Simulation summary

* defect chalcopyrite CdIn2Te4 (space group I-4), holes: r²SCAN with spin–orbit coupling Seebeck coefficient (1e+18 cm⁻³ doping, 300 K) 403 μV K⁻¹, Seebeck coefficient (1e+19 cm⁻³ doping, 300 K) 232 μV K⁻¹, Seebeck coefficient (1e+20 cm⁻³ doping, 300 K) 118 μV K⁻¹, Seebeck coefficient (1e+21 cm⁻³ doping, 300 K) 36 μV K⁻¹
* trigonal BaGaGeH (space group No. 156), hole transport: HSE06 with spin–orbit coupling Seebeck coefficient (1e+18 cm⁻³ doping, 600 K) 506 μV K⁻¹, Seebeck coefficient (1e+19 cm⁻³ doping, 600 K) 318 μV K⁻¹, Seebeck coefficient (1e+20 cm⁻³ doping, 600 K) 168 μV K⁻¹, Seebeck coefficient (1e+21 cm⁻³ doping, 600 K) 82 μV K⁻¹